With PET-OMAD-S (machine-learned potential), we obtain for CCuNSe in R3m, #160 a bulk modulus of 46 GPa.
Calculations on Hf4W in I4/m, #87 with PET-OMat-S (machine-learned potential) yield a bulk modulus of 98 GPa.
With GGA-PBEsol, we obtain for LiBeAs in P63/mmc a bulk modulus of 51 GPa.
With PET-OMAD-S (machine-learned potential), we obtain for Al4NPAs2 in P-4m2 a bulk modulus of 89 GPa.
With GGA-PBEsol, we obtain for CoHfP in P-62m, #189 a bulk modulus of 218 GPa.
With GGA-PBEsol, we obtain for CoAlSb in F-43m a bulk modulus of 133 GPa.
Calculations on ordered Sn0.4375Si0.5625 in R3m, #160 with PET-OMAD-S (machine-learned potential) yield a bulk modulus of 59 GPa.
Calculations on Ca4CoCuAg2N2 in I4/mmm with SevenNet-l3i5 (machine-learned potential) yield a bulk modulus of 61 GPa.
Calculations on ordered Cd0.75Hg0.25SbAs0.5P0.5 in Cm, #8 with MACE-MPA-0 (machine-learned potential) yield a bulk modulus of 20 GPa.
With rigid-ion Morse (force field), we obtain for Zn8SnGe3O16 in Cm (remark: doubtful: the cell isn't fully relaxed) a bulk modulus of 152 GPa.
Calculations on CuMoV2 in P4/mmm, #123 with GGA-PBEsol yield a bulk modulus of 214 GPa.
Calculations on BCu2InSe3Te in P1, #1 with GGA-PBEsol yield a bulk modulus of 72 GPa.
With rev-vdW-DF2, we obtain for GeLi2PbSe4 in I-42m, #121 a bulk modulus of 37 GPa.
With SevenNet-0 (machine-learned potential), we obtain for AgKO3SZn3 in Cm, #8 a bulk modulus of 46 GPa.
With SevenNet-0 (machine-learned potential), we obtain for Ni2W in Immm, #71 a bulk modulus of 280 GPa.
Calculations on CdCl6SbTl in P312, #149 with MACE-MPA-0 (machine-learned potential) yield a bulk modulus of 15 GPa.